First-principles data

RuSi in Pm-3m, Rh atom occupying a Ru lattice site, rich limits set by the pure elements or spontaneous vacancies, ignoring other compounds by optB86b-vdW on r²SCAN geometries (remark: not checked against measurements) => solution energy (Ru-rich, Rh from bulk Rh) -0.38 eV, solution energy (Si-rich, Rh from bulk Rh) -0.98 eV
AlNi in Pm-3m, La atom occupying an Al lattice site by PBEsol on r²SCAN geometries (remark: not checked against measurements) => solution energy (against bulk La and bulk Al) 3.71 eV
ZrSi2 in Cmcm, Hf atom occupying a Si lattice site, the lowest of the inequivalent sites, rich limits set by the pure elements or spontaneous vacancies, ignoring other compounds by r²SCAN (remark: not checked against measurements) => solution energy (Zr-rich, Hf from bulk Hf) 0.40 eV, solution energy (Si-rich, Hf from bulk Hf) 1.20 eV
AlRu in Pm-3m, I interstitial defect, most stable site, I taken from HI with release of H2 by RPBE on rescaled r²SCAN geometries (remark: not checked against measurements; the lowest interstitial has a host atom off its site, which may take a high barrier to reach; the small cell strains the interstitial, raising its energy) => solution energy (without zero-point energy) 8.33 eV, solution energy (with zero-point energy from r2SCAN) 8.36 eV
Al in Fm-3m, substitutional La impurity by RPBE on r²SCAN geometries (remark: not checked against measurements) => solution energy (against bulk La) 0.68 eV
Pd2Si in P-62m, helium trapped by the silicon vacancy, the lowest of the inequivalent Si sites, He next to 9 Pd, including the vacancy's formation, He taken from He gas, removed Si referred to the pure element by RPBE on rescaled r²SCAN geometries (remark: not checked against measurements) => solution energy (without zero-point energy) 3.43 eV, solution energy (with zero-point energy from r2SCAN) 3.49 eV
an extra W atom in amorphous SiOₓ with x = 1.5, charge +1, Fermi level at mid-gap, mean over cells' lowest sites by PBEsol on r²SCAN geometries (remark: not checked against measurements; the glass is a bond-switching model) => solution energy (against bulk W) 5.40 eV, solution energy (against a free W atom) -3.75 eV
TiC in Fm-3m, Na on Ti's site, rich limits set by the pure elements or spontaneous vacancies, ignoring other compounds by PBEsol on r²SCAN geometries (remark: not checked against measurements) => solution energy (Ti-rich, Na from bulk Na) 6.87 eV, solution energy (C-rich, Na from bulk Na) 6.20 eV
amorphous GeSe2, one CH4 molecule, at one cell's lowest site, centred 3.45 Å from the nearest atom of the undisturbed glass, closest contact H to Se 2.98 Å by PBE0-D3(BJ) on r²SCAN+rVV10 geometries (remark: not checked against measurements; a learned potential made the glass) => solution energy (from the free gas, negative if bound) -0.33 eV
single interstitial Ni atom in a-Zr2Al2O7, charge +2, Fermi level at mid-gap, mean over cells' lowest sites by r²SCAN (remark: not checked against measurements; a learned potential made the glass) => solution energy (against bulk Ni) 0.79 eV, solution energy (against a free Ni atom) -3.80 eV
Ti5Si3 in P63/mcm, Fe on Ti's site, the lowest of the inequivalent sites, rich limits set by the pure elements or spontaneous vacancies, ignoring other compounds by r²SCAN (remark: not checked against measurements) => solution energy (Ti-rich, Fe from bulk Fe) 0.97 eV, solution energy (Si-rich, Fe from bulk Fe) -0.34 eV
extra germanium atom in CH2-bridged organosilicate glass (SiCOH) with a CH2 bridge fraction of 0.25, charge +1, Fermi level at mid-gap, mean over cells' lowest sites by DD-PBE0 on r²SCAN geometries (remark: not checked against measurements; the glass is a bond-switching model) => solution energy (against a free Ge atom) -0.60 eV
MoC in P-6m2, Ti on Mo's site by optB86b-vdW on r²SCAN geometries (remark: not checked against measurements) => solution energy (against bulk Ti and bulk Mo) 0.01 eV
Ru2Al3 in I4/mmm, Sc on Al's site, the lowest of the inequivalent sites by r²SCAN (remark: not checked against measurements) => solution energy (against bulk Sc and bulk Al) 0.10 eV
TaC in Fm-3m, Na on Ta's site by optB86b-vdW on r²SCAN geometries (remark: not checked against measurements) => solution energy (against bulk Na and bulk Ta) 3.13 eV
Cr interstitial in hydrogenated amorphous silicon carbonitride (a-SiCN:H, 39 at.% H), charge +2, Fermi level at mid-gap, mean over cells' lowest sites by HSE06 on r²SCAN geometries (remark: not checked against measurements; the glass is a bond-switching model; the glass settled further in some cells) => solution energy (against a free Cr atom) -0.28 eV
Os in P63/mmc, Pd on Os's site by r²SCAN (remark: not checked against measurements) => solution energy (against bulk Pd) 1.04 eV
TaTiN2 in I41/amd, Pd atom occupying a Ti lattice site, an ordered alloy by r²SCAN (remark: not checked against measurements) => solution energy (against bulk Pd and bulk Ti) 4.70 eV
Si22C22O33H66 supercell representing low-k OSG (SiCOH) with one terminal methyl per Si, one Cl2 molecule, at one cell's lowest site, centred 2.2 Å from the nearest atom of the undisturbed glass, closest contact Cl to O 2.58 Å by rev-vdW-DF2 on r²SCAN+rVV10 geometries (remark: not checked against measurements; the glass is a bond-switching model; for the intact gas, which may also react with the glass) => solution energy (from the free gas, negative if bound) -0.31 eV
Mo3Si in Pm-3n, Li atom occupying a Mo lattice site by RPBE on r²SCAN geometries (remark: not checked against measurements) => solution energy (against bulk Li and bulk Mo) 1.12 eV
MoSi2 in I4/mmm, S interstitial defect, most stable site, S next to 3 Si and 3 Mo, host Si displaced off the lattice sites, S taken from S2 gas by PBEsol on rescaled r²SCAN geometries (remark: not checked against measurements) => solution energy (without zero-point energy) 5.29 eV, solution energy (with zero-point energy from r2SCAN) 5.34 eV
HfN in Fm-3m, C interstitial defect, most stable site, C takes a site of N and pushes that atom out, C next to 6 Hf and 1 N, host N displaced off the lattice sites, C taken from CH4 with release of H2 by r²SCAN (remark: not checked against measurements) => solution energy (without zero-point energy) 5.33 eV, solution energy (with zero-point energy) 4.79 eV
amorphous MgAl2O4, one H2 molecule, at one cell's lowest site, centred 2.65 Å from the nearest atom of the undisturbed glass, closest contact H to O 2.46 Å by r²SCAN on r²SCAN+rVV10 geometries (remark: not checked against measurements; a learned potential made the glass) => solution energy (from the free gas, negative if bound) 0.08 eV
Rh interstitial in hydrogenated amorphous silicon carbonitride (a-SiCN:H, 21 at.% H), charge 0, mean over cells' lowest sites by r²SCAN (remark: not checked against measurements; the glass is a bond-switching model; the guest binds to a flaw of the glass in some cells; the glass settled further in some cells) => solution energy (against bulk Rh) 0.40 eV, solution energy (against a free Rh atom) -5.01 eV
TaB2 in P6/mmm, interstitial Na by r²SCAN (remark: not checked against measurements; the ideal crystal is unstable in this method; it pushes an atom of B off its site) => solution energy (against bulk Na) 11.59 eV
Ti2CN in I41/amd, In atom occupying a C lattice site, an ordered alloy by r²SCAN (remark: not checked against measurements) => solution energy (against bulk In and diamond) 8.88 eV
OsAl in Pm-3m, Be on Os's site by PBEsol on r²SCAN geometries (remark: not checked against measurements) => solution energy (against bulk Be and bulk Os) 0.72 eV
TaN in P-6m2, Ir atom occupying a N lattice site by PBEsol on r²SCAN geometries (remark: not checked against measurements) => solution energy (against bulk Ir and N2) 10.52 eV
Al2Pt in Fm-3m, Na atom occupying a Pt lattice site, rich limits set by the pure elements or spontaneous vacancies, ignoring other compounds by PBEsol on r²SCAN geometries (remark: not checked against measurements) => solution energy (Pt-rich, Na from bulk Na) 4.41 eV, solution energy (Al-rich, Na from bulk Na) 1.81 eV
added cobalt atom in amorphous SiO2 of low density, charge +2, Fermi level at mid-gap, mean over cells' lowest sites by PBEsol on r²SCAN geometries (remark: not checked against measurements; the glass is a bond-switching model) => solution energy (against bulk Co) 5.29 eV, solution energy (against a free Co atom) -0.53 eV
single Ca atom inserted into the a-Si:H network at 10 at.% H, charge 0, mean over cells' lowest sites by HSE06 on r²SCAN geometries (remark: not checked against measurements; a learned potential made the glass; the glass settled further in some cells) => solution energy (against a free Ca atom) -3.22 eV
single interstitial Ni atom in a-GeSe, charge +3, Fermi level at mid-gap, mean over cells' lowest sites by DD-PBE0 on r²SCAN geometries (remark: not checked against measurements; a learned potential made the glass; an electronic state is unsure; charge or spin leaves the guest in some cells) => solution energy (against a free Ni atom) -3.28 eV